Computed values

BP (F-43m) with Ge on 1.56% of the B sites (6.7×10²⁰ cm⁻³), periodic array of neutral dopants, at the undoped r2SCAN lattice, site symmetry -43m
functional: DFT (r2SCAN)
remark: not checked against measurements
mean nearest-neighbor distance of Ge: 2.205 Å
displacement of Ge from the lattice site: 0.00 Å
mean nearest-neighbor distance of the replaced atom in the undoped host: 1.964 Å

GaP (F-43m) with Ge replacing 3.12% of the P atoms (7.7×10²⁰ cm⁻³), ordered neutral dopants, r2SCAN lattice parameters of the pristine host, site symmetry -43m
functional: DFT (r2SCAN)
remark: not checked against measurements
mean nearest-neighbor distance of Ge: 2.390 Å
displacement of Ge from the lattice site: 0.00 Å
mean nearest-neighbor distance of the replaced atom in the undoped host: 2.361 Å